Simulation summary

r2SCAN meta-GGA gives monoclinic LiMnOF$_{2}$ in Cc, #9 a density of 3.81 g/cm³ and a cohesive energy of 4.53 eV atom⁻¹.

DFT (PBE) predicts that wolframite-type MgMoO$_{4}$ in P2/c, #13 has a net magnetic moment μ of 0.00 μ_B/atom.

r2SCAN meta-GGA predicts that hexagonal Ti$_{4}$SiC$_{3}$ in P6$_{3}$/mmc, #194 has an enthalpy of formation of -0.94 eV atom⁻¹.

DFT (PBE) predicts that orthorhombic CsCeCuS$_{3}$ in Cmcm, #63 has a density of 4.34 g/cm³, an E$_{compound}$ − E$_{competing}$ phases of -133 meV atom⁻¹ and a cohesive energy of 4.39 eV atom⁻¹.

r2SCAN+rVV10 predicts that monoclinic TlAu$_{2}$I$_{3}$ in C2/m, #12 has a density of 7.19 g/cm³ and a cohesive energy of 2.58 eV atom⁻¹.

r2SCAN meta-GGA gives orthorhombic Lu$_{4}$IrAu$_{3}$ in Pmm2, #25 (no spin) a volume of 21.6 Å³ per atom.

HSE06 hybrid DFT predicts that monoclinic BaSr$_{3}$SiI$_{4}$ in C2/m, #12 has a calculated bandgap of 0.76 eV.

a test of r2SCAN's magnetic order (no splitting calculated) predicts that tetragonal Sr$_{2}$MgIrO$_{6}$ in I4/m, #87 has a HSE06-calculated average altermagnetic (AM) splitting of opposite-spin bands of 0.000 eV.

r2SCAN+U+rVV10 predicts that rhombohedral VBr$_{3}$ in R$\bar{3}$c, #167 has a maximum magnetic moment on an individual atom of 1.92 μB, a μ$_{0M}$ of 0.23 T and a ferromagnetic stabilization energy relative to the lowest competing magnetic order of 13.7 meV per magnetic atom.

r2SCAN meta-GGA predicts that NaLi2Bi in Fm-3m has a density of 4.83 g/cm³ and an E$_{compound}$ − E$_{competing}$ phases of -7 meV atom⁻¹.

r2SCAN meta-GGA gives hexagonal LaMgGa in P$\bar{6}$2m, #189 an enthalpy of formation of -0.55 eV atom⁻¹.

r2SCAN meta-GGA predicts that orthorhombic Cr$_{2}$S$_{2}$Cl in Pnma, #62 has an enthalpy of formation of -1.03 eV atom⁻¹.